{"formula": "Ru(0001) surface with a 1/4 ML p(2×2) oxygen adlayer in hcp hollow sites", "case": "F atom (bonded to Ru of the surface; one of 3 alike) of reacted ClF3 (split into Cl (on Ru) and 3 × F (on Ru)), surface coverage 0.99 nm⁻²", "xc": "RPBE ΔSCF on r2SCAN+rVV10 geometries", "remark": "not checked against measurements; other products may be lower", "core-level F 1s binding-energy shift (relative to F bonded to Cl in gaseous ClF3, a mean over 3 such atoms, after adding the adsorbate-free surface's work function) [eV]": -5.89}
{"formula": "clean C54 TiSi2(001) surface", "case": "F atom (bonded to C, and to Ti of the surface) of intact adsorbed octafluorocyclobutane, surface coverage 0.64 nm⁻²", "xc": "PBEsol ΔSCF on r2SCAN+rVV10 geometries", "remark": "not checked against measurements; the thin slab distorts; the surface is metastable, as it has a lower form; at best metastable, as a reacted form is lower", "core-level F 1s binding-energy shift (relative to F bonded to C in gaseous C4F8, after adding the adsorbate-free surface's work function) [eV]": -2.31}
{"formula": "hydroxylated monoclinic HfO2(001), with 7.6 bridging OH per nm²", "case": "F atom (bonded to C, and to Hf of the surface) of intact adsorbed hexafluoroacetylacetone (enol), coverage 0.95 per nm²", "xc": "HSE06 ΔSCF on r2SCAN+rVV10 geometries", "remark": "not checked against measurements; at best metastable, as a reacted form is lower", "core-level F 1s binding-energy shift (relative to F bonded to C in gaseous Hhfac, 1.32 Å from its heavy neighbour) [eV]": -0.86}
{"formula": "clean NiSi(010) (Pnma setting, b the shortest axis)", "case": "F atom (bonded to Ta; F-Ta 1.86 Å; one of 2 alike) of intact adsorbed TaF5, surface coverage 0.89 nm⁻²", "xc": "PBEsol ΔSCF on r2SCAN+rVV10 geometries", "remark": "not checked against measurements; the thin slab distorts; the surface is metastable, as it has a lower form; partly dissociated, with a bond stretched by over 18%; at best metastable, as a reacted form is lower", "core-level F 1s binding-energy shift (relative to F bonded to Ta in gaseous TaF5, a mean over 5 such atoms, after adding the adsorbate-free surface's work function) [eV]": -3.40}
{"formula": "TiN(111), with a full layer of NH in the places of the next N", "case": "F atom (bonded to Ti of the surface; one of 2 alike) of reacted ClF3 (split into ClF2 (on Ti) and F (on Ti)), coverage 1.08 per nm²", "xc": "RPBE ΔSCF on r2SCAN+rVV10 geometries", "remark": "not checked against measurements; an idealized termination; other products may be lower", "core-level F 1s binding-energy shift (relative to F bonded to Cl in gaseous ClF3, a mean over 3 such atoms, after adding the adsorbate-free surface's work function) [eV]": -6.55}
{"formula": "α-Ge", "case": "vacancy–fluorine defect pair (V_Ge–F_i), at the measured lattice, charge -3, atom: F with 1 Ge at 1.79 Å, part of the defect", "xc": "r2SCAN ΔSCF", "remark": "such values missed their lab check, which had only other elements; one k-point can split like atoms by about 0.3 eV", "core-level F 1s binding-energy shift (relative to interstitial F at charge -1) [eV]": 1.53, "initial-state part of the F 1s shift (relative to interstitial F at charge -1) [eV]": 1.19, "final-state (screening) part of the F 1s shift (relative to interstitial F at charge -1) [eV]": 0.34}
{"formula": "uncovered (111) face of aluminum", "case": "F atom (bonded to 2 Al of the surface) of reacted NF3 (split into N (on Al) and 3 × F (on Al)), surface coverage 0.91 nm⁻²", "xc": "RPBE ΔSCF on r2SCAN+rVV10 geometries", "remark": "not checked against measurements; other products may be lower", "core-level F 1s binding-energy shift (relative to F bonded to N in gaseous NF3, after adding the adsorbate-free surface's work function) [eV]": -4.75}
{"formula": "amorphous Al2O3 with 7.2 OH per nm²", "case": "F atom (bonded to Ta, and to Al of the surface) of intact adsorbed TaF5, coverage 0.90 per nm²", "xc": "PBEsol ΔSCF on r2SCAN+rVV10 geometries", "remark": "not checked against measurements; one small patch, and a learned potential made the glass; the surface is metastable, as it has a lower form; a bond of the surface opens", "core-level F 1s binding-energy shift (relative to F bonded to Ta in gaseous TaF5, a mean over 5 such atoms) [eV]": -2.91}
{"formula": "clean (-111) face of ZrO2 in the monoclinic phase", "case": "F atom (bonded to Zr of the surface) of reacted hexafluorobutadiene (split into C4F4 (on O and Zr) and 2 × F (on Zr)), surface coverage 0.75 nm⁻²", "xc": "r2SCAN ΔSCF on r2SCAN+rVV10 geometries", "remark": "not checked against measurements; other products may be lower", "core-level F 1s binding-energy shift (relative to F bonded to C in gaseous C4F6, F-C 1.31 Å) [eV]": -6.00, "initial-state part of the F 1s shift (relative to F bonded to C in gaseous C4F6, F-C 1.31 Å) [eV]": -3.90, "final-state (screening) part of the F 1s shift (relative to F bonded to C in gaseous C4F6, F-C 1.31 Å) [eV]": -2.10}
{"formula": "clean (0001) surface of hexagonal La2O3", "case": "F atom (bonded to Mo, and to La of the surface) of intact adsorbed MoF6, surface coverage 0.83 nm⁻²", "xc": "PBEsol ΔSCF on r2SCAN+rVV10 geometries", "remark": "not checked against measurements; partly dissociated, with a bond stretched by over 18%; at best metastable, as a reacted form is lower; a bond of the surface opens; a little less sure, as it converged slowly", "core-level F 1s binding-energy shift (relative to F bonded to Mo in gaseous MoF6) [eV]": -3.91}
{"formula": "clean anatase TiO2(101) surface", "case": "F atom (in C4F6; bonded to C, and to Ti of the surface; F-C 1.38 Å, F-surface Ti 2.46 Å) of reacted hexafluorobutadiene (rearranged), surface coverage 0.86 nm⁻²", "xc": "r2SCAN ΔSCF on r2SCAN+rVV10 geometries", "remark": "not checked against measurements; other products may be lower", "core-level F 1s binding-energy shift (relative to F bonded to C in gaseous C4F6, F-C 1.31 Å) [eV]": -1.35, "initial-state part of the F 1s shift (relative to F bonded to C in gaseous C4F6, F-C 1.31 Å) [eV]": 0.12, "final-state (screening) part of the F 1s shift (relative to F bonded to C in gaseous C4F6, F-C 1.31 Å) [eV]": -1.47}
{"formula": "Si(100)-(2×1), with one OH and one H on each dimer, and every OH on the same side of the row", "case": "F atom (in a molecule with no bond to the surface; bonded to C; one of 3 alike) of intact adsorbed CF3COOH, coverage 0.85 per nm²", "xc": "r2SCAN ΔSCF on r2SCAN+rVV10 geometries", "remark": "not checked against measurements; the surface is metastable, as it has a lower form; at best metastable, as a reacted form is lower", "core-level F 1s binding-energy shift (relative to F bonded to C in gaseous CF3COOH) [eV]": -1.43, "initial-state part of the F 1s shift (relative to F bonded to C in gaseous CF3COOH) [eV]": -0.25, "final-state (screening) part of the F 1s shift (relative to F bonded to C in gaseous CF3COOH) [eV]": -1.18}
{"formula": "bare (111) surface of cubic bixbyite In2O3", "case": "F atom (bonded to 2 In of the surface) of reacted SiF4 (split into F3Si (on O) and F (on In)), surface coverage 0.56 nm⁻²", "xc": "HSE06 ΔSCF on r2SCAN+rVV10 geometries", "remark": "not checked against measurements; other products may be lower", "core-level F 1s binding-energy shift (relative to F bonded to Si in gaseous SiF4) [eV]": -5.99}
{"formula": "4H-SiC", "sg": "P63mc", "case": "Ti on Si's site next to interstitial F, 4H polytype, charge -1, on the Si site with 4 C at 1.89 to 1.90 Å, atom: F with 2 Si at 1.88 Å, 1 Ti at 1.92 Å and 6 C at 2.26 to 2.34 Å, part of the defect", "xc": "r2SCAN ΔSCF", "remark": "such values missed their lab check, which had only other elements", "core-level F 1s binding-energy shift (relative to F on C's site at charge +1) [eV]": -2.77, "initial-state part of the F 1s shift (relative to F on C's site at charge +1) [eV]": -2.75, "final-state (screening) part of the F 1s shift (relative to F on C's site at charge +1) [eV]": -0.02}
{"formula": "AlN(10-10), with one OH on each top Al and one H on each top N", "case": "F atom (in F6W; bonded to W, and to Al of the surface; one of 2 alike) of reacted WF6 (turned into F6OW (with O from the slab, on Al)), coverage 1.08 per nm²", "xc": "PBEsol ΔSCF on r2SCAN+rVV10 geometries", "remark": "not checked against measurements; the surface is metastable, as it has a lower form; other products may be lower", "core-level F 1s binding-energy shift (relative to F bonded to W in gaseous WF6) [eV]": -2.91}
{"formula": "TMS-functionalized α-cristobalite SiO2(101) with 2.4 O-TMS and 2.4 OH per nm²", "case": "F atom (in C4F6; bonded to C; F-C 1.38 Å; one of 3 alike) of reacted hexafluorobutadiene (turned into C5H3F6 (with CH3 from the slab, on Si)), surface coverage 0.61 nm⁻²", "xc": "r2SCAN ΔSCF on r2SCAN+rVV10 geometries", "remark": "not checked against measurements; one of several forms of this termination; other products may be lower", "core-level F 1s binding-energy shift (relative to F bonded to C in gaseous C4F6, a mean over 6 such atoms) [eV]": -2.75, "initial-state part of the F 1s shift (relative to F bonded to C in gaseous C4F6, a mean over 6 such atoms) [eV]": -1.81, "final-state (screening) part of the F 1s shift (relative to F bonded to C in gaseous C4F6, a mean over 6 such atoms) [eV]": -0.94}